Simulation summary

## NiRhAl2 in P4/mmm
r2SCAN meta-GGA results
formation energy from the elements: -0.9 eV per atom

## delta-titanium nitride
RPBE results
formation energy from the elements: -1.5 eV per atom
experiment: formation enthalpy -334 kJ/mol

## AgCuAl in P3m1
SevenNet-0 (machine-learned potential) results
formation energy from the elements: -0.1 eV per atom

## C15 SrPt2
r2SCAN meta-GGA results
formation energy from the elements: -1.0 eV per atom

## Ga2NP in R3m
PET-OMAD-S (machine-learned potential) results
formation energy from the elements: -0.3 eV per atom

## Na4Br3F in Pm-3m
DFT (PBEsol) results
formation energy from the elements: -1.8 eV per atom

## CdZnSSe in R3m
PET-OMAD-S (machine-learned potential) results
formation energy from the elements: -0.7 eV per atom

## Ca2AsI in R-3m
PET-OMAD-S (machine-learned potential) results
formation energy from the elements: -1.5 eV per atom

## Mg3Be in P63/mmc
DFT (PBEsol) results
formation energy from the elements: 0.2 eV per atom

## Mo2AsN in P-6m2
DFT (PBE) results
remark: doubtful: it includes the strain energy of another functional's geometry
formation energy from the elements: -0.2 eV per atom

## Cs2SnBr5Cl in I4mm
optB88-vdW results
formation energy from the elements: -1.7 eV per atom

## In2GaP3 in I-4m2
PET-OMAD-S (machine-learned potential) results
formation energy from the elements: -0.3 eV per atom